compound & symmetry & system & method & remark & calculated band gap E$_{g}$ [eV] & experimental value \\
\hline
BiO$_{2}$ & C2/c, no. 15 & - & r2SCAN+rVV10 & - & 1.63 & optical gap = 2.0 eV (monoclinic, powder, UV-Vis diffuse reflectance) \\
T12-Ge & - & - & HSE06 & - & 0.96 & - \\
KYPt2 & Pmmn & - & r²SCAN & - & 0.00 & - \\
SnSbF$_{5}$ & Cc, no. 9 & - & HSE06 & - & 4.74 & - \\
BiMg$_{2}$KTe & Pnma, no. 62 & - & HSE06+D3 & - & 1.21 & - \\
Al$_{7}$KSi$_{2}$F$_{30}$ & R$\bar{3}$, no. 148 & - & HSE06 & - & 9.43 & - \\
Al$_{5}$Ag$_{3}$S$_{9}$ & Cc, no. 9 & - & DD-r2SCANH with spin-orbit coupling & - & 3.58 & - \\
Rb$_{5}$SiO$_{5}$H & C2/m, no. 12 & - & GW (G0W0@r2SCAN) & - & 5.58 & - \\
W$_{4}$Mn$_{2}$K$_{3}$Cs$_{9}$O$_{24}$ & P$\bar{1}$, no. 2 & - & r2SCAN+U & - & 0.64 & - \\
MgO & - & - & HSE06 & - & 6.54 & band gap = 7.77 eV (rocksalt, 300 K) \\
Bi$_{2}$SiO$_{8}$S & I$\bar{4}$, no. 82 & - & DD-RSH-CAM with spin-orbit coupling & - & 4.45 & - \\
GaLuO$_{3}$ & R$\bar{3}$, no. 148 & - & HSE06 & - & 5.62 & - \\
MgZn3Se4 & P-43m & - & r2SCAN+rVV10 & - & 2.12 & - \\
Co3Rh4Ge & I4/mmm & no spin & r²SCAN & - & 0.00 & - \\
Ru$_{2}$VTi & Fm$\bar{3}$m, no. 225 & - & r²SCAN & - & 0.00 & - \\
corundum-type Co$_{2}$O$_{3}$ & - & - & HSE06 & - & 3.68 & Co2O3 (phase not stated): band gap = 1.8 eV (approximate value) \\
kesterite ZnAg$_{2}$SiSe$_{4}$ & - & - & HSE06 & - & 2.01 & - \\
Ta$_{2}$RhBi$_{12}$IO$_{28}$ & P1, no. 1 & - & HSE06 & - & 1.95 & - \\
Ga$_{16}$Cd$_{16}$O$_{15}$N$_{16}$Te & P1, no. 1 & - & HSE06 & - & 1.28 & - \\
TlTaF6 & R-3 & - & r²SCAN & - & 5.48 & - \\
PdCu$_{16}$B$_{16}$Se$_{15}$S$_{16}$ & P1, no. 1 & - & r2SCANh & - & 2.22 & - \\
Ca$_{4}$SiN$_{4}$ & P$\bar{1}$, no. 2 & - & r²SCAN & - & 2.05 & - \\
Mg$_{26}$GeSe$_{27}$ & F$\bar{4}$3m, no. 216 & - & HSEsol & - & 1.93 & - \\
CdLi$_{2}$SiSe$_{4}$ & Pnma, no. 62 & - & r²SCAN & - & 2.32 & - \\
Na$_{3}$Ge$_{3}$TaSi$_{2}$O$_{14}$ & P321, no. 150 & - & HSE06 & - & 4.70 & - \\
Y$_{17}$Ga$_{6}$CmO$_{36}$ & Cm, no. 8 & - & HSE06 & - & 4.69 & - \\
RhBi$_{3}$La$_{2}$Te$_{9}$ & P31m, no. 157 & - & HSE06 & without spin-orbit coupling & 1.01 & - \\
MgSc8In22TcS48 & R3 & - & HSE06 & - & 1.98 & - \\
Ru$_{2}$Ba$_{5}$O$_{9}$I$_{2}$ & R$\bar{3}$m, no. 166 & - & HSE06 & - & 2.60 & - \\
NiGa32As32 & R3m & - & r²SCAN & - & 0.55 & - \\
GaIn$_{3}$Se$_{3}$ & Pnnm, no. 58 & - & HSE06 & - & 1.04 & - \\
OsSi22O44(PO4) & C2 & - & HSE06 & - & 3.42 & - \\